Computed values

With LDA, we obtain for Al₂TaNbO₈ in Cm (remark: doubtful: it includes the strain energy of another functional's geometry) a ΔEf of -3.26 eV/atom.

With r²SCAN+rVV10, we obtain for a (110) slab of Pd₄Cu₅ in I4/mmm (slab thickness = 22.6 Å) a density of states N(E) averaged over approximately EF ± 0.2 eV of 0.487 states/eV per atom.